Calculated properties

At the r2SCAN on r2SCAN+rVV10 geometries level, a surface O atom (bonded to Si, and to Zr of the adsorbate; 0.4 Å below the adsorbate-free surface's top heavy atom) beside reacted Zr(NEtMe)4 (split into C9H24N3Zr (on O and Si) and C3H8N (on Si)) on dehydrated amorphous SiO2 with strained, exposed Si sites and 1.4 free OH/nm² (θ = 0.69 nm⁻²) (remark: one small patch, and a learned potential made the glass; the surface is metastable, as it has a lower form; other products may be lower) shows a ground-state q_Bader(O) of -1.50 e and an O Bader charge (core-hole state, incl. hole charge) of -0.87 e.

At the HSE06 on r2SCAN+rVV10 geometries level, tetragonal Hf0.5Zr0.5O2 in P42/nmc with La at 6.25% and Ti at 3.12% of the cation sites and O vacancies at 1.56% of the O sites for charge neutrality (unstressed, disorder represented by a single Zr15Hf14La2TiO63 quasirandom cell) (remark: not checked against measurements) shows a calculated band gap Eg (counting any defect levels) of 5.19 eV.

At the r2SCAN+rVV10 on rev-vdW-DF2 geometries level, an ordered monolayer of the thiol C12H26S (R-SH → RS* + ½ H2, R = dodecyl) on Ir(111) (clean surface) (3.93 molecules/nm², 1 per cell) (remark: not checked against measurements; a thicker slab probably binds a little more strongly) shows a per-molecule reaction energy ΔEr (from the uncoated surface and gaseous reactant, ΔEr < 0 favorable) of -2.89 eV.

According to r2SCAN+rVV10//rev-vdW-DF2, H atom transfer from adsorbed SiHCl to the Si-terminated (112) surface of tetragonal MoSi2, leaving SiCl* (remark: not checked against measurements; the surface itself rearranges) has a reaction energy for separately adsorbed reactants and products of -0.18 eV.

At the PBE0-D3(BJ)//ωB97X-D3(BJ) level, gaseous Si(CH2Ph)(OMe)3 (name: (benzyl)trimethoxysilane) (remark: not checked against measurements) shows a vertical ionization energy of 8.37 eV and an adiabatic IP of 7.85 eV.

According to r2SCAN with semicore states, an O atom (bonded to 2 In and 2 Zn at 1.92 to 2.23 Å) in low-density amorphous InGaZnO4 (5.24 g/cm³) (defect-free, melt-quenched sample 5) (remark: such values missed their lab check; a learned potential made the glass) has a C_Q (e²qQ/h) of ¹⁷O of 1.63 MHz.

According to ωB97M(2)//PBE0-D3(BJ), the gas-phase reaction Ta(NEt)(OiPr)3 → Ta(NEt)(OiPr)2 + OiPr (remark: not checked against measurements) has a DH_298 (bond dissociation enthalpy) of 489.7 kJ/mol.

At the DFT (PBEsol) level, P migration by the vacancy mechanism in MnP-type NiSi (Pnma) (path: the lowest for long-range travel, on Si's site, paired with a vacancy of Si) (remark: a rival form or path lies close; not checked against measurements) shows a lowest eigenvalue of the saddle-point elastic dipole tensor relative to the orientation-averaged ground state (positive for lattice expansion) of 1.6 eV, a ΔP2 (ΔP1 ≤ ΔP2 ≤ ΔP3), principal values of the saddle-point elastic dipole minus the orientation-averaged ground-state dipole, positive = expansive of 6.8 eV and a maximum eigenvalue of the elastic dipole difference P_saddle − ⟨Pgs⟩, with ⟨ ⟩ the average over orientations (positive = expansive) of 9.2 eV.

According to B3LYP-D4/C-PCM with no outer waters, aqueous [Hf(C6H4O2)(OH)4]²⁻ (octahedral, singlet, ligand bound by 2 phenolic O; ligand, in any protonation state: catecholate) has a bond distance d(O–H) for the H with the most positive atomic charge of 0.967 Å, a zero-point energy of 351.4 kJ/mol and a coordination number of hafnium of 6.

According to ωB97X-D3(BJ), gaseous GeCl3(NMe2)⁻ (doublet, anion of: trichloro(dimethylamino)germane) has a minimum center–ligand bond length r(Ge–Cl) of 2.226 Å, a largest Ge–Cl separation between centre and ligand of 2.399 Å, a germanium–nitrogen distance of 1.861 Å, a Cl-Ge-Cl bond angle (min.) of 100 degrees, a widest angle at germanium between two Ge–Cl bonds of 148 degrees and a min ∠Cl-Ge-N of 97 degrees.

According to LAK + Landauer transport, Si substituting for Co at the asymmetric 61.9° grain boundary (1 -5 5)/(-7 -1 1) (Σ17) in fluorite CoSi2 (3.96 antisite defects per nm², lowest-energy structure found) (remark: the same calculation in r2SCAN missed its lab check on pure metals' clean boundaries; includes any change in the boundary's own structure; may not be converged) has a change in specific resistance relative to the clean grain boundary of -0.75 fΩ m².

According to HSE06+rVV10 on r2SCAN+rVV10 geometries, one W atom adsorbed on 6% biaxially tensile-strained free-standing monolayer h-BN with a single B vacancy (remark: the same calculation in r2SCAN+rVV10 missed its lab check) has an E_ads at the most favorable site, referenced to the isolated atom, positive for binding of 11.15 eV, an ETS − E_free atom for penetration through the sheet of -10.88 eV, an energy of the lowest-energy site referenced to the adatom on the pristine sheet of -10.70 eV and an energy relative to an adatom on the pristine sheet at the transition state for passing through of -10.42 eV.